[HSEsol] TlCu4S3 (P4/mmm): total magnetic moment per atom = 0.00 μB/atom